- surface reaction CH$_{3}$CH_ads → CH$_{3}$_ads + CH_ads over Mo(111): rev-vdW-DF2 carbon–carbon distance in the transition structure (bond being broken) 2.00 angstrom, magnitude of the imaginary vibrational wavenumber at the saddle point, slab kept rigid 433 1/cm, Bader charge on the adsorbate in the transition state (net) -0.99 e, ZPE correction to the forward barrier -0.07 eV